Calculated properties

Co3Ni5 intermetallic (P2/m) / hybrid DFT (HSE06) (remark: doubtful: it includes the strain energy of another functional's geometry) / heat of formation: -0.09 eV atom⁻¹